DFT results

## α-Al2O3 (space group R-3c), Mn on Al's site
HSE06 results
emission linewidth at room temperature for electron capture by the 0 charge state: 0.94 eV

## rutile SnO₂ (space group P4₂/mnm, No. 136), platinum at the tin position
r2SCAN with HSE06 band edges results
emission linewidth at room temperature for electron capture by the +1 charge state: 0.53 eV

## 2H-MoS₂, gold at the molybdenum position
HSE06 results
emission linewidth at room temperature for electron capture by the 0 charge state: 0.16 eV

## Mg3(BO3)F3 (space group P63/m), F on O's site
r2SCAN with HSE06 band edges results
PL band width W(300 K) for hole capture by the -1 state: 1.13 eV

## BiScS₃ (space group P2₁/m, No. 11), iron at the scandium position
r2SCAN+rVV10 with HSE06 band edges results
PL band width W(300 K) for hole capture by the -1 state: 0.30 eV

## In₂Se₃ (space group Cc, No. 9), nitrogen at the selenium position, site at 0.14 0.27 0.9, multiplicity 4, Wyckoff letter a
r2SCAN+rVV10 with HSE06 band edges results
remark: further charges may be stable
emission linewidth at room temperature for electron capture by the 0 charge state: 0.35 eV

## BaZn(BO₃)F (space group P-6, No. 174), nitrogen at the oxygen position
r2SCAN with HSE06 band edges results
PL band width W(300 K) for hole capture by the -1 state: 0.71 eV

## V2O5 (space group C2/m), S on O's site, site 4i at 0.15 0 0.48
r2SCAN+rVV10 with HSE06 band edges results
remark: further charges may be stable
PL band width W(300 K) for hole capture by the +2 state: 0.61 eV

## Bi₃(TeO₆)(BO₃) (space group P6₃, No. 173), nitrogen at the oxygen position, Wyck. 6c, x/a = 0.12, y/b = 0.58, z/c = 0.72
r2SCAN with HSE06 band edges results
emission linewidth at room temperature for electron capture by the 0 charge state: 0.59 eV

## Ca4NiO6 (space group R-3c), Cl on O's site
r2SCAN with HSE06 band edges results
remark: further charges may be stable
PL band width W(300 K) for hole capture by the 0 state: 0.52 eV

## Ca2Ta2O7 (space group C2/m), Ca vacancy
r2SCAN with HSE06 band edges results
emission linewidth at room temperature for electron capture by the -1 charge state: 0.78 eV

## Mg₃Al₂Si₃O₁₂ (space group Ia-3d, No. 230), oxygen vacancy
r2SCAN with HSE06 band edges results
remark: further charges may be stable
PL band width W(300 K) for hole capture by the 0 state: 0.91 eV